formula, space group, theory, incompressibility [GPa]
AgSnAsTe3, P21/m, PET-OMAD-S (machine-learned potential), 32
orthorhombic N2NbOY, "Pmc21, no. 26", HSE12+SOC, 184
orthorhombic CN2OZr4, "Cmmm, no. 65", GGA-PBEsol, 240
rhombohedral Au6Ba2MgSi, "R-3m, no. 166", SevenNet-0 (machine-learned potential), 64